First-principles data

MoF$_{6}$* → MoF$_{5}$* + F* on Mo(110) already carrying 5.3 × 10¹⁴ NH/cm², slab area 1.12 × 10⁻¹⁴ cm² per cell; harmonic transition-state theory on rev-vdW-DF2 (remark: this method missed its lab check on clean surfaces' barriers; the layer rearranges into a higher form than its reference, and a lower one may exist; any barrier to entering the layer is left out; DFT didn't follow the whole path; the saddle is mainly another motion than the bond's breaking; may be too fast, as any rise to the separated fragments isn't counted); log10 of the reactive sticking coefficient at 300 °C, neglecting site blocking by the layer 0.0
reaction Ir(EtCp)(chd)* → Ir(EtCp)* + chd* on Ir(211) precovered with 1.6 (EtCp) per nm², 1.82 nm² cell, chd: 1,3-cyclohexadiene; harmonic transition-state theory on RPBE//rev-vdW-DF2 (remark: may be too fast, as any rise to the separated fragments isn't counted); log10 of the reactive sticking coefficient at 300 °C, neglecting site blocking by the layer -21.5
surface reaction Si$_{2}$H$_{6}$_ads → SiH$_{3}$SiH$_{2}$_ads + H_ads on Ru(0001) with 5.9 × 10¹⁴ cm⁻² of preadsorbed O, slab area 1.02 × 10⁻¹⁴ cm² per cell; harmonic transition-state theory on rev-vdW-DF2 (remark: this method missed its lab check on clean surfaces' barriers); log10 of the reactive sticking coefficient at 300 °C, neglecting site blocking by the layer 0.0
the reaction HN(CH3)2* → N(CH3)2* + H* on Si-terminated tetragonal MoSi2(112) precovered with 2.4 N(CH3)2 per nm², 1.24 nm² cell; harmonic transition-state theory on RPBE//rev-vdW-DF2 (remark: any barrier to entering the layer is left out); log10 of the reactive sticking coefficient at 300 °C, neglecting site blocking by the layer -11.0
bond cleavage in NH$_{3}$* to yield NH$_{2}$* and H* on Rh(111) with an acetylacetonate adlayer of 1.3 ligands nm⁻², 1.57 nm² cell, acac: acetylacetonate; harmonic transition-state theory on optB88-vdW//rev-vdW-DF2 (remark: the same calculation in rev-vdW-DF2 missed its lab check on clean surfaces' barriers; any barrier to entering the layer is left out); log10 of the reactive sticking coefficient at 300 °C, neglecting site blocking by the layer -3.2
elementary step AlH(CH$_{3}$)$_{2}$* → AlH(CH$_{3}$)* + CH$_{3}$* over the Al termination of θ-CuAl$_{2}$(001) in the presence of 6.8 preadsorbed CH$_{3}$ species per nm², slab area 1.46 × 10⁻¹⁴ cm² per cell; harmonic transition-state theory on rev-vdW-DF2 (remark: this method missed its lab check on clean surfaces' barriers; the saddle has no imaginary mode on a rigid slab; the surface itself rearranges; the layer rearranges into a higher form than its reference, and a lower one may exist); log10 of the reactive sticking coefficient at 300 °C, neglecting site blocking by the layer -4.2
reaction Si2Cl6* → 2 SiCl3* on Si-terminated NbSi2(10-12) precovered with 3.9 CH3O per nm², slab area 1.53 × 10⁻¹⁴ cm² per cell; harmonic transition-state theory on r²SCAN+rVV10//rev-vdW-DF2 (remark: the same calculation in rev-vdW-DF2 missed its lab check on clean surfaces' barriers; the surface itself rearranges; the layer rearranges into a higher form than its reference, and a lower one may exist; only an estimate, as no saddle converged; may be too fast, as any rise to the separated fragments isn't counted); log10 of the reactive sticking coefficient at 300 °C, neglecting site blocking by the layer -6.8
surface decomposition of SiFI3* to SiFI2* + I* on the Si termination of tetragonal-phase WSi2(112); harmonic transition-state theory on RPBE//rev-vdW-DF2 (remark: the saddle is mainly another motion than the bond's breaking); log10 of the reaction probability per incident gas molecule at 300 °C -10.9
Si$_{3}$H$_{8}$(ads) → SiH$_{3}$SiH$_{2}$SiH$_{2}$(ads) + H(ads) on TiSi(210) (Si termination, b < c < a setting); harmonic transition-state theory on RPBE//rev-vdW-DF2 (remark: it probably has a faster way to split); log10 of the reaction probability per incident gas molecule at 300 °C -1.0
reaction Al(EtCp)I2* → AlI2* + (EtCp)* on Al/Co-terminated CoAl(110); harmonic transition-state theory on optB88-vdW//rev-vdW-DF2 (remark: the same calculation in rev-vdW-DF2 missed its lab check on barriers; the program warned about an electronic state; the barrier may be far too high, as the path may not begin at the reactant's lowest pose); log10 of the reaction probability per incident gas molecule at 300 °C 0.0
the reaction Al(CH3)3* → Al(CH3)2* + CH3* on Al/Ni-terminated NiAl(110) precovered with 22.4 Ni per nm², 0.94 nm² cell; harmonic transition-state theory on r²SCAN+rVV10//rev-vdW-DF2 (remark: the same calculation in rev-vdW-DF2 missed its lab check on clean surfaces' barriers; the surface itself rearranges; may include the slab's own magnetism; may be too fast, as any rise to the separated fragments isn't counted); log10 of the reaction probability per incident gas molecule at 300 °C 0.0
reaction NiCp2* → Ni(Cp)* + (Cp)* on Ni/Si-terminated NiSi(111) precovered with 1.9 (Cp) per nm², slab area 1.54 × 10⁻¹⁴ cm² per cell; harmonic transition-state theory on r²SCAN+rVV10//rev-vdW-DF2 (remark: the same calculation in rev-vdW-DF2 missed its lab check on clean surfaces' barriers; any barrier to entering the layer is left out; DFT didn't follow the whole path; may be too fast, as any rise to the separated fragments isn't counted); log10 of the reactive sticking coefficient at 300 °C, neglecting site blocking by the layer -4.1